With r²SCAN, we obtain for the (10-10) surface of Zr6AlAs2 (space group P-62m) (19.0 Å film) a calculated band gap of 0.00 eV.
Calculations on cubic Ti6CSb2 (space group Fm-3m, #225) with PBEsol+DMFT yield a calculated band gap of 0.00 eV.
With HSE, we obtain for Ga6AlInAs7Sb (space group Cm) a calculated band gap of 1.02 eV.
Calculations on a (010) slab of monoclinic Ga2AlAs3 (space group Cc, #9) (6.9 Å thin film) with HSE yield a calculated band gap of 2.00 eV.
With HSE, we obtain for a (100) slab of tetragonal Zr6PtPd (space group I4/mmm, #139) (11.7 Å thin film) a calculated band gap of 0.00 eV.
Calculations on a (010) slab of monoclinic Ca2ScBiO6 (space group P21/c, #14) (5.8 Å thin film) with MS1 yield a calculated band gap of 2.01 eV.
Calculations on a (0001) slab of rhombohedral MgAg3In3 (space group R-3, #148) (11.1 Å thin film) with HSE yield a calculated band gap of 0.00 eV.
With HSE12+SOC, we obtain for the (110) surface of RbAlS2 (space group Ama2) (10.5 Å film) a calculated band gap of 3.92 eV.
With HSE, we obtain for cubic Ti6TeSe (space group Pm-3, #200) a calculated band gap of 0.00 eV.
Calculations on a (010) slab of monoclinic Mn2SbVO6 (space group P21/c, #14) (5.4 Å thin film) with HSE (remark: not the ground state) yield a calculated band gap of 3.32 eV.
With N12, we obtain for cubic SnZn3S4 (space group P-43m, #215) a calculated band gap of 0.63 eV.
Calculations on a (101) film of Cu2Al5 (about 8 Å thick, with Ni for the outermost Cu) with r²SCAN yield a calculated band gap of 0.00 eV.